Computed values

Within r²SCAN+rVV10, a (100)-oriented AlInAgLiSe4 surface in I-4, No. 82 is found to have a γ_surf of 0.7 J/m2.
Within r2SCAN meta-GGA, a (11-24)-oriented BeAcSi surface in P6_3/mmc, No. 194 is found to have a γ_surf of 1.2 J/m2.
The (221) surface of AuCu3-type ScIn3 in Pm-3m was studied in r2SCAN meta-GGA, where its γ_surf equals 0.8 J/m2.
a (01-3)-oriented Mo4BiLu7O24 surface in P1, No. 1 was studied in r²SCAN+U, where its γ_surf equals 0.8 J/m2.